Simulation summary

According to PET-OMat-S (machine-learned potential), FeCo3Ni in Cm (-2.25% biaxial strain in the (001) plane) has an energy relative to the unstrained cell of 10.06 meV/atom and a mean in-plane stress, positive in tension of -6.660 GPa.

At the PET-MAD-S 1.6 (machine-learned potential) level, Ga7PAs6 in R3m (-2.4% biaxial strain in the (0001) plane) shows an energy relative to the unstrained cell of 13.08 meV/atom and a mean in-plane stress, positive in tension of -4.018 GPa.